HgI3 in C2 / r2SCAN+rVV10 / bulk modulus B 11 GPa
Al$_{2}$GaHf$_{3}$NiRu$_{2}$ in Amm2 / r²SCAN / size of the Ru NMR quadrupolar coupling C$_{Q}$ 85.8 MHz / max. NQR freq. (Ru) 25.5 MHz / V$_{zz}$ at the Ga nucleus 3.76 ×10²¹ V/m² / Ga quadrupolar asymmetry parameter η$_{Q}$ 0.24 / size of the Ga NMR quadrupolar coupling C$_{Q}$ 15.5 MHz / max. NQR freq. (Ga) 7.85 MHz
Co$_{5}$Hf in F$\bar{4}$3m / r²SCAN / relative change in magnetic moment per unit volumetric strain, (dM/M)/(dV/V) 0.82 / incompressibility K 182 GPa
Ba2Cu3O4F2 in I4/mmm / r²SCAN / band gap pressure coefficient 52.0 meV/GPa / computed V(dE_g/dV) -2.12 eV / computed slope of the minimum direct gap vs. ln(V/V$_{0}$) -0.81 eV / relative change in magnetic moment per unit volumetric strain, (dM/M)/(dV/V) -0.03 / incompressibility K 40.7 GPa
trigonal GeSb$_{2}$Te$_{4}$ / r2SCAN+rVV10 / CBM effective mass 0.15 m_e
Al$_{4}$CoNi$_{15}$ in P4/mmm / r²SCAN / ρλ along the worst axis 21.2 ×10⁻¹⁶ Ω m² / charge-current spin polarization P$_{j}$ 27 %
BaCoNd$_{2}$S$_{5}$ in I4/mcm / r²SCAN / d$_{NN}$(Co–S) 2.25 Å / d$_{NN}$(Nd–S) 2.80 Å / d$_{NN}$(Ba–S) 3.39 Å
Y5Sn3C in P63/mcm / r²SCAN / site-resolved magnetic moment (C) 0.04 μB
Ru$_{3}$Sc$_{2}$Sn in P$\bar{3}$m1 / r²SCAN / optical absorption per unit volume of a small spherical particle in water between 400 and 700 nm 12 μm²/μm³ / optical absorption per unit volume of a small spherical particle in water between 700 and 1350 nm 8.8 μm²/μm³
C$_{2}$H$_{6}$N$_{6}$O$_{2}$ in Cc / r2SCAN+rVV10 / number of 2p electrons per carbon atom in filled states 2.2 / band center ε_2p − E$_{VBM}$ of occupied C states -5.47 eV / number of 1s electrons per hydrogen atom in filled states 0.5 / band center ε_1s − E$_{VBM}$ of occupied H states -7.49 eV / number of 2p electrons per oxygen atom in filled states 4.5 / band center ε_2p − E$_{VBM}$ of occupied O states -3.40 eV
Sr2Au9Zn3 in C222 / r²SCAN / formation enthalpy -0.5 eV atom⁻¹
Ag5Te2Se2 in C2/m / r2SCAN+rVV10 / reflectance dip wavelength 650 nm / minimum reflectance of the dip 31 %
As$_{4}$Pd$_{4}$VZr$_{2}$ in Pm / r²SCAN / average QTAIM atomic volume of Zr 13.8 Å3 / average QTAIM atomic volume of V 11.4 Å3 / average QTAIM atomic volume of Pd 18.0 Å3 / average QTAIM atomic volume of As 20.4 Å3
Fr$_{4}$PoS in P4/mmm / r2SCAN+rVV10 shifted to the HSE06 gap / n$_{∞}$ 2.03 / electronic part of the relative permittivity (ε$_{el}$) 4.11 / refractive index at 589 nm 2.22 / long-wavelength birefringence 0.024 / Δn(589 nm) 0.036 / photon energy at which the direct absorption coefficient reaches 1 μm⁻¹ 2.44 eV
LaZrIn6 in P4/mmm / r²SCAN / rigidity modulus 29.0 GPa / modulus of elasticity 75.8 GPa / transverse contraction ratio 0.31 / density 7.74 g cm⁻³ / incompressibility K 65.9 GPa / universal anisotropy 0.01
6H-A Ba$_{3}$NiO$_{9}$Sb$_{2}$ / r2SCAN+U / Bader partial charge averaged over Ba sites 1.61 e / Bader partial charge averaged over Ni sites 1.42 e / Bader partial charge averaged over Sb sites 2.97 e / Bader partial charge averaged over O sites -1.35 e